Nb on Hf's site near the interface of monoclinic HfO2(001) on amorphous SiO2, 1.0 Å into monoclinic HfO<sub>2</sub> from interface 2, site bonded to 7 O by HSE06 (remark: one site in one model; this method missed its lab check) => isotropic Nb-93 hyperfine coupling of the atom with the most spin (charge state -1) -348.5 MHz